[Fe(C6H5O2)(H2O)4]²⁺ complex in water, octahedral, sextet, ligand bound by 1 phenolic O and 1 phenolic OH, protonated at coordinated phenolic O; ligand, in any protonation state: catecholate by B3LYP-D4/C-PCM with 12 explicit outer waters (remark: a ligand is largely a radical, so the oxidation state is only formal) => mean bond length from Fe to the ligand's phenolic O 1.975 Å, mean bond length from Fe to the ligand's phenolic OH 2.134 Å, average iron–water bond length 2.119 Å, number of hydrogen bonds accepted from the solute by outer-shell water molecules 9, number of H-bonds accepted by the solute from the outer waters 4